crystal	space group	functional	bulk modulus K [GPa]
B1 CaPo	-	r2SCAN+rVV10	37
intermetallic Zr₅InPb₃	P6₃/mcm	DFT (r2SCAN)	104
Hg8Cd3OsTe8S4	Cm	r2SCAN+rVV10	33
Y3HfO6	P21/m	DFT (PBEsol)	157
intermetallic TaPd₈	I4/mmm	DFT (r2SCAN)	199
intermetallic Co₈Pd	I4/mmm	DFT (r2SCAN)	199
lead bismuth selenide Pb₂Bi₂Se₅	P3̄m1	r2SCAN+rVV10	40
Fe4GeC12O12S4	P-1	r2SCAN+rVV10	10
Pd3Sn2Sb	Pnma	r2SCAN+rVV10	107
BiMoO4	P21/c	r2SCAN+rVV10	88
barium cobalt oxide Ba₂CoO₄	P2₁/c	r2SCAN+U	65
HgSbAs	R3m	r2SCAN+rVV10	19